- Sb_Te defect in a free-standing 2H-MoTe₂ monolayer: HSE (remark: such sites, shapes and spins missed their lab check) distance from the Sb atom to its nearest neighbour, Mo (charge -1) 2.75 Å, Bader charge of the Sb atom (charge -1) -0.12 e